First-principles data

Compound & Space group & Method & Result \\
\hline
IrRh3Ni2 & P4/mmm & DFT-r2SCAN & plasma frequency ωp 5.94 eV; vF,rms 4.17 ×10⁵ m/s; product of resistivity and mean free path 6.26 ×10⁻¹⁶ Ω m²; minimum plasma frequency 4.00 eV; maximum plasma energy ħω_p 6.70 eV; ρ0λ along the best axis 4.88 ×10⁻¹⁶ Ω m² \\
K3SnSe3 & P21/c & r²SCAN with spin–orbit coupling & valence-band spin splitting 0.00 meV; valence-band spin-splitting strength αv 0.00 eV Å; spin-orbit-induced spin splitting in the conduction band 0.00 meV; CB spin-splitting coefficient α 0.00 eV Å \\
LuCsSe2 & P6_3/mmc & r²SCAN+rVV10 & formation energy -2.0 eV per atom \\
Ag3Au3Al2 & P-62m & DFT-r2SCAN & g(EF) 0.23 per eV per atom \\
Y3PdGe3 & C2/m & DFT-r2SCAN & per-atom electron population of the occupied Ge(4p) states 3.0; mean energy of the filled germanium 4p states measured from the Fermi level -2.73 eV \\
ScZn2 & P-62m & DFT-r2SCAN & average QTAIM charge of Sc 1.52 e; average QTAIM charge of Zn -0.76 e \\
InAg2AsS4 & P1 & DFT-r2SCAN & bulk modulus B 38 GPa \\
Al3Zr4Y2C3 & C2/c & DFT-r2SCAN & nearest-neighbour bond length d(Zr–C) 2.27 angstrom; nearest-neighbour bond length d(Y–C) 2.54 angstrom; dNN(Al–Al) 2.93 angstrom \\
Pt6NbTi & P4/mmm & DFT-r2SCAN & magnitude of CQ(Nb) 7.19 MHz; highest Nb NQR frequency 1.20 MHz \\
Ti2InF8 & Immm & r²SCAN+U & magnetization M 0.1 μB/atom \\
BiSnAu2Ba & P2_1/m & r²SCAN+rVV10 & interband contribution to ε2 at 3 eV 11; interband contribution to ε2 at 5 eV 7.3 \\
La2Ni16Cu & R3m & DFT-r2SCAN & mean La Bader volume 18.9 Å^3; mean Ni Bader volume 12.1 Å^3; mean Cu Bader volume 11.4 Å^3 \\